| crystal | space group | case | theory | remark | result |
|---|---|---|---|---|---|
| CF2 on 4H-SiC(000-1) terminated by one H atom per surface C atom | - | coverage 1.02 per nm², intact | r2SCAN+rVV10 | at best metastable, as a reacted form is lower in r2SCAN+rVV10 | minimum nonbonded C(ads)···H(surf) distance 2.36 angstrom; largest Δd(C-F) on adsorption 0.002 angstrom |
| aqueous cleavage of the Si-O bond of Si(OH)2-O in the ring Si(OH)2O(SiH2O)3 (a cluster model of SiO2) by HF2⁻ with NH4⁺ | - | 3 further explicit waters, etchant at 1 mol/L, its parts already together, an alternative to the lowest path found, associative path | ωB97M-V/C-PCM//B3LYP-D4 | this method missed its lab check | effective activation Gibbs energy at 25 °C (maximum rise above the lowest preceding minimum, reactants included) 57.9 kJ/mol |
| AlAs (aluminium arsenide) | - | Be_Al-V_As pair, in its lowest form at each charge | DD-r2SCAN | not checked against measurements | relaxation volume for q = -1, EF at the VBM -24.6 Å3; trace of the relaxation volume tensor for q = -1, EF at the CBM -21.6 Å3; lower bound over defect orientations of the formation energy change per unit tensile biaxial strain in the (001) plane, charge -1, Fermi level at VBM 78 meV/%; (dE_f/dε_∥)_max over orientations, (001) biaxial strain, tension positive, q = -1, EF = E_VBM 149 meV/%; lowest slope of formation energy vs. tensile strain among defect orientations, uniaxial stress along [110], charge -1, Fermi level at the valence band maximum 21 meV/%; maximum strain derivative of the defect formation energy over orientations, uniaxial tension along [110], charge state -1, Fermi level at the VBM 125 meV/% |
| non-crystalline In–Ga–Zn oxide with [In]:[Ga]:[Zn] = 4:1:1 | - | O atom (bonded to 2 In, 1 Ga and 1 Zn; 2.48 Å from the defect) at interstitial H (charge -1; as H on metal; nearest metals Ga at 1.6 Å, Zn at 1.8 Å, In at 2.5 Å, Zn at 2.7 Å and Ga at 3.1 Å) | HSE06 on r2SCAN geometries | such values missed their lab check; a learned potential made the glass; usually not the lowest form at this charge; includes a lasting rearrangement of the glass | C_Q (e²qQ/h) of ¹⁷O 3.41 MHz |
| aqueous reaction H5FO9Si6 (SMILES F[Si]12O[SiH]3O[SiH]4O[SiH](O3)O[SiH](O[SiH](O4)O1)O2) + H3PO4 → H8FO13PSi6 (SMILES O=P(O)(O)O[Si]1(F)O[SiH]2O[SiH]3O[SiH](O)O[SiH](O3)O[SiH](O2)O1) | - | undissociated molecules at 1 mol/L in pure water, no explicit solvent | r2SCAN-D4/SMD//B3LYP-D4 | checked against only a few measurements | Gibbs free energy of reaction at 25 °C 20.0 kJ/mol |
| OsAl | Pm-3m | Ir migration by the vacancy mechanism, on Al's site, paired with a vacancy of Al | optB86b-vdW on r2SCAN geometries | the same calculation in r2SCAN missed its lab check; an upper bound | activation energy of diffusion at a fixed vacancy concentration 3.22 eV |
| gaseous Ni(OH)(iPr-amd) | - | name: (N,N'-diisopropylacetamidinato)(hydroxo)nickel | ωB97M-V without VV10//ωB97X-D3(BJ) | not checked against measurements | orientationally averaged static electronic polarizability 21.9 Å3 |
| Ga vacancy near the interface of SiO2 on the polar faces of GaN | - | 6.0 Å into the GaN from interface 1, the Ga face, (0001), of GaN against SiO2, at a site bonded to 4 N | TASK | one site in one model; the defect moves or rebonds away from this site; not converged with the cell's size; an unsure charge correction; the same calculation in HSE06 missed its lab check | Hubbard U of the defect level, U_eff, with q = +3 as the middle charge state 1.05 eV; Hubbard U of the defect level, U_eff, with q = +2 as the middle charge state -0.23 eV |